Calculated properties

D019 Fe3Ge [P63/mmc], substitutional ruthenium impurity at the germanium site (RuGe), 1 in every 6 substituted by PBEsol (remark: doubtful) → substitutional energy 1.33 eV
SrAlSi2 [P-3m1], substitutional tin impurity at the aluminum site (SnAl), 12.5% Sn substitution by PBEsol → electronic density of states near the Fermi level (within about 0.4 eV) 0.245 states/eV per atom
Na4AlGaF10 [C2/m] by HSE06 → calculated density 3.062 g/cc, average nearest-neighbor distance 1.966 Å, cell length a 6.536 Å, b-axis length 10.28 Å, unit-cell parameter c 6.554 Å, cell angle beta (conventional cell) 111.1 deg
Ca2TeCl2 [P-3m1] by PET-MAD-S 1.6 (machine-learned potential) → lowest zone-center optical phonon frequency (negative if imaginary) 109.4 1/cm
Ba4ZrTa3O12 [R-3m] by MACE-MPA-0 (machine-learned potential) → formation energy -3.03 eV atom⁻¹
FrK2CrO4 [I-42m], neutral Cr vacancy, 32-atom cell by LC-ωPBE → total magnetization of the cell 2 μ_B, largest local magnetic moment (spin contribution) 0.367 μ_B
TaSe2 [Cm], substitutional iodine impurity at the selenium site (ISe) (site 1 of 2), 1 in every 24 substituted by r²SCAN+SOC (remark: doubtful: it includes the strain energy of another functional's geometry) → substitutional energy 0.16 eV
Ti6GaN [R-3] by PBEsol → electronic density of states near the Fermi level (within about 0.2 eV) 1.008 states/eV per atom, G_VRH 62.87 GPa, E_VRH 163.8 GPa, c11 223.6 GPa, c12 89.04 GPa, c13 90.34 GPa
Y2Sb [I4/mmm], (100) facet, 4.4-Å-thick slab by HSE06 → theoretical bandgap energy 0.00 eV
RuRh [P-3m1] by AM05 → electronic density of states near the Fermi level (within about 0.4 eV) 1.149 states/eV per atom
WSi2C3 [P3m1], substitutional tin impurity at the carbon site (SnC) (next to 1 Si and 3 W), 8.33% Sn substitution by TM (remark: doubtful: the cells may differ in a second way, such as a distortion that only some of them made, so their differences needn't come from the stated change) → electronic density of states near the Fermi level (within about 0.4 eV) 0.264 states/eV per atom
HfZrMoN3 [P-6m2] by HSE06 → electronic density of states near the Fermi level (within about 0.4 eV) 0.421 states/eV per atom
IrCo5Al6 [Cmmm], (010) facet, 6.1-Å-thick slab by r²SCAN → electron work function 4.89 eV
Ti4Mo [I4/m], (100) surface, 10.7 Å film by r²SCAN+D3(BJ)-ATM → theoretical bandgap energy 0.00 eV
NaSr2Ta3O9 [P-3m1], neutral oxygen vacancy (VO) (5-fold site), 30-atom host supercell by PBEsol → electronic density of states near the Fermi level (within about 0.4 eV) 0.262 states/eV per atom
Mo3Ni [Pm-3n], neutral Ni vacancy, 32-atom cell by r²SCAN → average displacement of first-nearest-neighbor atoms away from the defect site -0.018 Å, maximum host-atom displacement 0.018 Å